With MS-B86bl, we obtain for lead incorporated on the indium sublattice (PbIn) (site 3 of 3) in ScIn3Al4N8 (P3m1, no. 156) (1 of 9 replaced) (remark: doubtful: it includes the strain energy of another functional's geometry) a substitution energy E_sub of 2.2 eV.

Calculations on a (101)-oriented Ca5Pd4Ag surface (P4/mmm, no. 123) (film 13.7 angstroms in thickness) with r2SCAN+D3(BJ)-ATM (remark: doubtful) yield an electronic density of states near the Fermi level (within about 0.2 eV) of 0.468 states/eV per atom.

With PET-OMat-S (machine-learned potential), we obtain for the (11-20) surface of CdZn3Se3Te (P3m1) (4.1 Å film) a γ_surf of 0.1 J/m2.

Calculations on a neutral vacant carbon site (VC) in CaC6 (P63/mmc, no. 194) (Ca-rich environment, 42 atoms per supercell) with DFT-LDA (remark: doubtful: it includes the strain energy of another functional's geometry) yield an E_form of 4.2 eV.

Calculations on Pt2NiCu3 (C2/m, no. 12) with SevenNet-l3i5 (machine-learned potential) yield a heat of formation of -0.1 eV per atom.

With HSE06+D3, we obtain for a sheet of Y2CBr2 (R-3m) (1 layer) a calculated band gap E_g of 1.6 eV.

With DFT-LDA, we obtain for a (10-10)-oriented Y3Sb2S surface (P-3m1, no. 164) (film 14.4 angstroms in thickness) (remark: doubtful) an electronic density of states near the Fermi level (within about 0.2 eV) of 0.472 states/eV per atom.

Calculations on Mg3S2Se (Cm, no. 8) with DFT-LDA yield a calculated band gap E_g of 2.9 eV.

With r2SCAN meta-GGA, we obtain for a (110)-oriented Pt2Ni3Al5 surface (P2/m, no. 10) (film 10.9 angstroms in thickness) a work function Φ of 4.6 eV.

Calculations on LiPoSeS (F222, no. 22) with DFT (PBEsol) yield a c-axis length of 11.09 Å, a ρ of 5.897 g/cc, an average nearest-neighbor distance of 2.752 Å and an average bond length from Li to its 6 closest atoms of 2.843 Å.

Calculations on AgBiSTe (P4/nmm) with r2SCAN+SOC (remark: doubtful: it includes the strain energy of another functional's geometry) yield a heat of formation of -0.1 eV per atom.

Calculations on a neutral vacant nitrogen site (VN) (4-fold site) in Li4Sr3Ge2N6 (C2/m, no. 12) (periodic cell with 45 atoms) with HSE06 hybrid DFT yield a calculated largest E_g near the Fermi energy of 2.019 eV, a calculated HOMO-LUMO gap of 0.821 eV and a total spin magnetic moment of the cell of 1 μ_B.

Calculations on a (11-20)-oriented ZrCuAl surface (P-6m2, no. 187) (film 8.4 angstroms in thickness) with r2SCAN-L yield a work function Φ of 4.2 eV.

Calculations on a neutral vacant calcium site (VCa) (5-fold site) in Ca2CdAs2 (Cmc21, no. 36) (periodic cell with 30 atoms) with r2SCAN meta-GGA yield a mean outward relaxation of the nearest neighbours around the defect of 0.127 Å and a max. displacement of host atoms of 0.453 Å.

With r2SCAN meta-GGA, we obtain for bromine incorporated on the sulfur sublattice (BrS) in Ba3SSe2 (P-3m1, no. 164) (1 of 4 replaced) a substitution energy E_sub of 0.7 eV.

With r2SCAN meta-GGA, we obtain for Te substituting for Br in AuSe6Br2 (P-1) (1 in 6) an electronic density of states near the Fermi level (within about 0.4 eV) of 0.249 states/eV per atom.